Calculated properties

With r²SCAN, we obtain for Y-doped wurtzite AlN with Y on 33.3% of cation sites ((0001) film, -1% epitaxial strain, one Al₃₂Y₁₆N₄₈ SQS supercell) (remark: the same calculation in r2SCAN+rVV10 missed its lab check) an ion-clamped dielectric constant perpendicular to c of 5.15 and an optical dielectric constant along the c-axis of 5.23.

Calculations on Fe-doped wurtzite GaN with Fe on 8.33% of cation sites (fully relaxed Ga₄₄Fe₄N₄₈ supercell, one special quasi-random structure) with r2SCAN+rVV10 (remark: this method missed its lab check) yield an ion-clamped dielectric constant perpendicular to c of 5.75 and an optical dielectric constant along the c-axis of 5.93.

Calculations on wurtzite Al₀.₆₇Sc₀.₃₃N alloyed with Mg and Si at 8.33% and 8.33% of the cation sites, respectively (fully relaxed Al₂₄Sc₁₆Si₄Mg₄N₄₈ supercell, one special quasi-random structure) with r²SCAN (remark: the same calculation in r2SCAN+rVV10 missed its lab check) yield an ion-clamped dielectric constant perpendicular to c of 4.97 and an optical dielectric constant along the c-axis of 5.22.

Calculations on Gd-doped wurtzite Al₀.₇₅Sc₀.₂₅N with Gd on 2.08% of cation sites (fully relaxed Al₃₅Sc₁₂GdN₄₈ supercell, one special quasi-random structure) with GGA-PBEsol (remark: the same calculation in r2SCAN+rVV10 missed its lab check) yield an ion-clamped dielectric constant perpendicular to c of 5.30 and an optical dielectric constant along the c-axis of 5.55.

With r²SCAN, we obtain for wurtzite AlN alloyed with Ca and Hf at 16.7% and 16.7% of the cation sites, respectively (fully relaxed Al₃₂Ca₈Hf₈N₄₈ supercell, one special quasi-random structure) (remark: the same calculation in r2SCAN+rVV10 missed its lab check) an ion-clamped dielectric constant perpendicular to c of 4.92 and an optical dielectric constant along the c-axis of 5.09.

With r2SCAN+rVV10, we obtain for Gd-doped wurtzite AlN with Gd on 33.3% of cation sites ((0001) film, +3% epitaxial strain, one Al₃₂Gd₁₆N₄₈ SQS supercell) (remark: this method missed its lab check) an ion-clamped dielectric constant perpendicular to c of 5.46 and an optical dielectric constant along the c-axis of 5.50.

Calculations on Be-doped wurtzite ZnO with Be on 25% of cation sites ((0001) film, -3% epitaxial strain, one Zn₃₆Be₁₂O₄₈ SQS supercell) with LDA (remark: the same calculation in r2SCAN+rVV10 missed its lab check) yield an ion-clamped dielectric constant perpendicular to c of 4.18 and an optical dielectric constant along the c-axis of 4.39.

Calculations on wurtzite Ga₀.₇₅Sc₀.₂₅N doped with O (6.25% of anion sites), charge-compensated by cation vacancies (2.08% of cation sites) (fully relaxed Ga₃₅Sc₁₂N₄₅O₃ supercell, one special quasi-random structure) with GGA-PBEsol (remark: the same calculation in r2SCAN+rVV10 missed its lab check) yield an ion-clamped dielectric constant perpendicular to c of 5.99 and an optical dielectric constant along the c-axis of 6.16.

With GGA-PBEsol, we obtain for wurtzite GaN alloyed with Sr and Hf at 25% and 25% of the cation sites, respectively (fully relaxed Ga₂₄Sr₁₂Hf₁₂N₄₈ supercell, one special quasi-random structure) (remark: the same calculation in r2SCAN+rVV10 missed its lab check) an ion-clamped dielectric constant perpendicular to c of 6.60 and an optical dielectric constant along the c-axis of 6.70.

Calculations on wurtzite GaN in which Zn replaces 6.25% of the cations and 2.08% of the N sites are left vacant for charge compensation (fully relaxed Ga₄₅Zn₃N₄₇ supercell, one special quasi-random structure) with r2SCAN+rVV10 (remark: this method missed its lab check) yield an ion-clamped dielectric constant perpendicular to c of 5.66 and an optical dielectric constant along the c-axis of 5.84.

Calculations on wurtzite AlN with Hf on 6.25% of the cation sites and compensating vacancies on 2.08% of the cation sites ((0001) film at 0% biaxial strain, one quasi-random Al44Hf3N48 cell) with r2SCAN+rVV10 (remark: this method missed its lab check) yield an ion-clamped dielectric constant perpendicular to c of 4.40 and an optical dielectric constant along the c-axis of 4.60.

With r²SCAN, we obtain for wurtzite GaN alloyed with Sr and Si at 4.17% and 4.17% of the cation sites, respectively (fully relaxed Ga₄₄Sr₂Si₂N₄₈ supercell, one special quasi-random structure) (remark: the same calculation in r2SCAN+rVV10 missed its lab check) an ion-clamped dielectric constant perpendicular to c of 5.43 and an optical dielectric constant along the c-axis of 5.58.

Calculations on wurtzite AlN with Sc on 16.7% of the cation sites, with the dopants filling adjacent basal planes in turn (stress-free, Al40Sc8N48 cell) with LDA (remark: the same calculation in r2SCAN+rVV10 missed its lab check) yield an ion-clamped dielectric constant perpendicular to c of 4.99 and an optical dielectric constant along the c-axis of 5.09.

Calculations on wurtzite AlN alloyed with Be and Hf at 16.7% and 16.7% of the cation sites, respectively (fully relaxed Al₃₂Be₈Hf₈N₄₈ supercell, one special quasi-random structure) with r2SCAN+rVV10 (remark: this method missed its lab check) yield an ion-clamped dielectric constant perpendicular to c of 4.89 and an optical dielectric constant along the c-axis of 5.12.

With GGA-PBEsol, we obtain for wz-Al₀.₇₅Sc₀.₂₅N containing compensating V_cation (2.08% of cation sites) and V_N (2.08% of N sites) (fully relaxed Al₃₅Sc₁₂N₄₇ supercell, one special quasi-random structure) (remark: the same calculation in r2SCAN+rVV10 missed its lab check) an ion-clamped dielectric constant perpendicular to c of 5.26 and an optical dielectric constant along the c-axis of 5.61.

Calculations on wurtzite Al₀.₇₅Sc₀.₂₅N alloyed with Ca and Hf at 8.33% and 8.33% of the cation sites, respectively (fully relaxed Al₂₈Sc₁₂Hf₄Ca₄N₄₈ supercell, one special quasi-random structure) with LDA (remark: the same calculation in r2SCAN+rVV10 missed its lab check) yield an ion-clamped dielectric constant perpendicular to c of 5.57 and an optical dielectric constant along the c-axis of 5.90.

With GGA-PBEsol, we obtain for wurtzite-phase ZnO with an uncompensated oxygen vacancy concentration of 4.17% of O sites (Zn₄₈O₄₆ supercell, zero stress) (remark: the same calculation in r2SCAN+rVV10 missed its lab check) an ion-clamped dielectric constant perpendicular to c of 5.09 and an optical dielectric constant along the c-axis of 5.19.

With GGA-PBEsol, we obtain for wurtzite GaN with Mg on 16.7% of the cation sites and Ti on 16.7% of the cation sites (stress-free, one quasi-random Ga32Mg8Ti8N48 cell) (remark: the same calculation in r2SCAN+rVV10 missed its lab check) an ion-clamped dielectric constant perpendicular to c of 6.33 and an optical dielectric constant along the c-axis of 6.61.

Calculations on Gd-doped wurtzite GaN with Gd on 8.33% of cation sites ((0001) film, -3% epitaxial strain, one Ga₄₄Gd₄N₄₈ SQS supercell) with r2SCAN+rVV10 (remark: this method missed its lab check) yield an ion-clamped dielectric constant perpendicular to c of 5.49 and an optical dielectric constant along the c-axis of 5.85.

Calculations on wurtzite GaN with Be on 25% of the cation sites and Sn on 25% of the cation sites (stress-free, one quasi-random Ga24Be12Sn12N48 cell) with GGA-PBEsol (remark: the same calculation in r2SCAN+rVV10 missed its lab check) yield an ion-clamped dielectric constant perpendicular to c of 6.62 and an optical dielectric constant along the c-axis of 6.79.

Calculations on wurtzite Al0.75Sc0.25N with Lu on 12.5% of the cation sites (stress-free, one quasi-random Al30Sc12Lu6N48 cell) with LDA (remark: the same calculation in r2SCAN+rVV10 missed its lab check) yield an ion-clamped dielectric constant perpendicular to c of 5.49 and an optical dielectric constant along the c-axis of 5.81.

With GGA-PBEsol, we obtain for wurtzite Al0.75Sc0.25N with O on 6.25% of the anion sites and compensating vacancies on 2.08% of the cation sites ((0001) film at -1% biaxial strain, one quasi-random Al35Sc12N45O3 cell) (remark: the same calculation in r2SCAN+rVV10 missed its lab check) an ion-clamped dielectric constant perpendicular to c of 5.04 and an optical dielectric constant along the c-axis of 5.24.

With r²SCAN, we obtain for wurtzite AlN with Ca on 4.17% of the cation sites and V on 2.08% of the cation sites (stress-free, one quasi-random Al45Ca2VN48 cell) (remark: the same calculation in r2SCAN+rVV10 missed its lab check) an ion-clamped dielectric constant perpendicular to c of 4.43 and an optical dielectric constant along the c-axis of 4.66.

With r2SCAN+rVV10, we obtain for wurtzite AlN with Mg on 16.7% of the cation sites and Ti on 16.7% of the cation sites ((0001) film at +1% biaxial strain, one quasi-random Al32Mg8Ti8N48 cell) (remark: this method missed its lab check) an ion-clamped dielectric constant perpendicular to c of 4.97 and an optical dielectric constant along the c-axis of 5.30.